First-principles data

Crystal  Space group  Method  Result
Li2AgF6  P42/mnm  r2SCAN meta-GGA  mh (∥ ab) 1.9 m₀
Ba2MnAlS5  Cmc2_1, no. 36  r2SCAN+rVV10  electron m* (∥ b) 0.71 m₀; conduction-band effective mass along a 8.3 m₀
Pd9CuAl2  P4/mmm, no. 123  r2SCAN meta-GGA  calculated VBM–CBM gap 0.00 eV
Mg2FeMoO6  P1, no. 1  r2SCAN+U  magnetic moment per atom 0.00 Bohr magnetons per atom
Ca2LaScSe4  P2/m, no. 10  r2SCAN+rVV10  elastic constant C11 118 GPa; elastic constant C12 33.8 GPa; elastic constant C13 47.6 GPa; elastic constant C22 116 GPa; elastic constant C23 47.2 GPa; elastic constant C33 102 GPa
Sr2LaAgTe4  P2/m  r2SCAN+rVV10  b-axis hole mass mh,b 0.28 m₀; hole effective mass along [101] 0.73 m₀; hole effective mass along [10−1] 6.3 m₀
Sc6SnAs3P2  C2/m, no. 12  r2SCAN meta-GGA  real part of the dielectric function at 633 nm 8.1; ε2 at 633 nm 13
Pd2InS3  P-3m1, no. 164  r2SCAN meta-GGA  average interband dielectric loss factor ε″ over the 800–2500 nm band 26